- monoclinic Mn6 Sn1 Zn1 (#6): r2SCAN meta-GGA net magnetic moment 0.02 μB/atom
- orthorhombic Co5 Si6 (#71): HSEsol net magnetic moment 0.30 μB/atom
- monoclinic C4 Cr1 Hf1 Ta2 (#12): SOGGA net magnetic moment 0.26 μB/atom
- Cu3As2O8 (P-1), -0.75% uniaxial strain along [100]: DFT (PBEsol) (remark: not the ground state) net magnetic moment 0.19 μB/atom
- NpIr2Si2 (P4/nmm), +2.25% uniaxial strain along [001], other dimensions held: DFT (PBEsol) (remark: not the ground state) net magnetic moment 0.70 μB/atom
- MnPd5Si (P4/mmm): TPSS net magnetic moment 0.58 μB/atom
- PtSn2V2S10 (P-3m1): rev-vdW-DF2 net magnetic moment 0.14 μB/atom
- orthorhombic Cr1 Ir5 (#65), moments aligned in the same direction: WC net magnetic moment 0.14 μB/atom